First-principles data

formula; case; functional; remark; sphere-projected s population difference for the same atom (defective minus defect-free)
amorphous ternary oxide containing indium and gallium in a mole ratio of 1 to 5; "Ga atom (with a share of the trapped electrons; neighbours O at 1.85, 1.89 and 1.95 Å; nearest metal In at 2.53 Å; 4.82 Å from the defect) at interstitial H (charge -1; as a hydroxyl; nearest metals Ga at 2.2 Å, Ga at 2.4 Å, In at 2.7 Å, In at 3.0 Å and Ga at 3.2 Å)"; r²SCAN; "a learned potential made the glass; metals trap two of the electrons, and in HSE06 such forms are almost never as stable as charge +1; includes a lasting rearrangement of the glass"; 0.12